| crystal | symmetry | case | theory | remark | result |
|---|---|---|---|---|---|
| tungstenite (tungsten disulfide) | P63/mmc | germanium atom occupying a sulfur lattice site (Ge_S) | HSE06 | - | transition level ε(0/-) measured from the VBM 0.20 eV; transition level ε(0/-) measured down from the CBM 1.39 eV; transition level ε(-/2-) measured from the VBM 1.05 eV; transition level ε(-/2-) measured down from the CBM 0.54 eV |
| IGZO | P2/m | fluorine–lithium defect pair (F_O–Li_Zn), ordered cation arrangement, most stable geometry at each charge q | HSE06 | not checked against measurements | transition level ε(+/0) measured from the VBM 0.21 eV; ∂(ε(+1/0) − E_VBM)/∂P -22 meV/GPa; d[E_C − ε(+1/0)]/dP 45 meV/GPa |